Calculated properties

When AlIn3Sb4 (P-43m, #215) is calculated with DFT-LDA, the atomic volume is 31.8 A^3/atom.